Calculated properties

Fe2Ni3Ir2 [C2/m] by r2SCAN meta-GGA => field gradient Vzz (Ir) -4.19 ×10²¹ V/m², field gradient's asymmetry (Ir) 0.06, quadrupole coupling size (Ir) 82.7 MHz, highest NQR line (Ir) 41.4 MHz
ScIrSi₃ [I4mm] by r2SCAN meta-GGA => field gradient Vzz (Ir) -8.73 ×10²¹ V/m², field gradient's asymmetry (Ir) 0.00
Pd₂PtZn₅ [I4/mmm] by r2SCAN meta-GGA => field gradient Vzz (Pt) -6.02 ×10²¹ V/m², field gradient's asymmetry (Pt) 0.00
Sc₄AuGaC₂ [P-6m2] by r2SCAN meta-GGA => field gradient Vzz (Au) 21.6 ×10²¹ V/m², field gradient's asymmetry (Au) 0.00, quadrupole coupling size (Au) 285 MHz, highest NQR line (Au) 143 MHz
Sr4Ti3IrO12 [P4/m] by r2SCAN meta-GGA => field gradient Vzz (Ir) -30.4 ×10²¹ V/m², field gradient's asymmetry (Ir) 0.00
Mg₅Au₂In₄ [Pbam] by r2SCAN meta-GGA => field gradient Vzz (Au) -10.4 ×10²¹ V/m², field gradient's asymmetry (Au) 0.94, quadrupole coupling size (Au) 137 MHz, highest NQR line (Au) 78.0 MHz
BaPt4Au8 [I4/mmm] by r2SCAN meta-GGA => field gradient Vzz (Pt) -15.9 ×10²¹ V/m², field gradient's asymmetry (Pt) 0.68
CaMgAu [I4/mmm] by r2SCAN meta-GGA => field gradient Vzz (Au) -4.74 ×10²¹ V/m², field gradient's asymmetry (Au) 0.00, quadrupole coupling size (Au) 62.7 MHz, highest NQR line (Au) 31.4 MHz